| compound | space group | theory | equilibrium volume V<sub>0</sub> from a machine-learned potential [A^3/atom] | E<sub>f</sub> (MLIP) [eV atom⁻¹] | energy above competing phases from a machine-learned potential [meV atom⁻¹] |
|---|---|---|---|---|---|
| ordered NaGa<sub>0.5</sub>Al<sub>0.5</sub>Si | P-6m2, No. 187 | the learned potential PET-MAD, at its own relaxed structure and not DFT's | 22.65 | -0.106 | 30 |
| CaZnAlGeP | P3m1, No. 156 | the learned potential PET-MAD, at its own relaxed structure and not DFT's | 20.33 | -0.661 | 16 |
| CaPt<sub>4</sub>Si<sub>4</sub> | I4/m, No. 87 | the learned potential PET-MAD, at its own relaxed structure and not DFT's | 17.60 | -0.848 | 21 |
| Sc3CuN | R-3c | the learned potential PET-MAD, at its own relaxed structure and not DFT's | 16.25 | -1.021 | -15 |